Q: What does revPBE+D3(BJ) give for tetragonal SiS2 (space group I-42d) (+1.6% biaxial strain in the (001) plane, other dimensions held) (remark: doubtful: it relaxed to a cell whose proportions differ from the given one's by over 8%)?
A: The energy relative to the unstrained cell is 2.176 meV/atom and the mean in-plane stress, positive in tension is 1.042 GPa.

Task: estimate the GGA-PBEsol result for SrHfS3 (space group Pm-3m) (remark: without LO-TO splitting).
Answer: highest zone-center phonon 365 cm⁻¹